First-principles data

hexagonal B₂Ti (P6/mmm), Zn dissolved, element-rich limits at μi = μi(pure element) or where a vacancy formation energy reaches zero, other compounds neglected | RPBE on r2SCAN geometries (remark: the same calculation in r2SCAN missed its lab check; may not be converged with the cell's size; this route is in doubt) | equilibrium activation energy Q for diffusion via Ti vacancies in the Ti-rich limit, measured from its lowest-energy site: 12.06 eV | Q (V_Ti mechanism, equilibrium, B-rich, from the most stable site): 6.74 eV
N-Si2 dangling bond near the polar Al₀.₂₅Ga₀.₇₅N/Si₃N₄ interfaces, 2.4 Å into the amorphous Si3N4 from interface 2, the N face, (000-1), of Al0.25Ga0.75N against Si3N4, total charge 0, reaction: N-H + H′2 → N-H′ + HH′ | HSE06 (remark: one path at one site in one model; an end point may not be fully relaxed; more than one step, with one saddle converged; not checked against measurements) | ETS − [E(neutral passivated site) + E(H₂, gas)]: 1.54 eV
polar orthorhombic (Pca21) Hf₀.₅Zr₀.₅O₂ with Mg on 6.25% of the cation sites and compensating vacancies on 3.12% of the O sites, biaxially strained (0%) (111) film, single Hf₁₅Zr₁₅Mg₂O₆₂ SQS, coherent polarization reversal through the tetragonal structure | r2SCAN+rVV10 (remark: the tetragonal structure is distorted) | transition-state volume per cation: 33.28 Å^3 | calculated electronic band gap (at the transition state): 4.5 eV
atomic H adsorbate on Si-terminated tetragonal MoSi₂(112) with a preadsorbed CO density of 9.7 per nm², lateral cell area: 1.24 nm² | rev-vdW-DF2 (remark: this method missed its lab check on clean surfaces; the surface itself rearranges; the layer rearranges into a lower form than its reference; may include a further rebuilding of the surface) | formation energy relative to H₂(g): 1.88 eV | coverage-induced change in adsorption energy from the clean surface (positive if weaker): 2.40 eV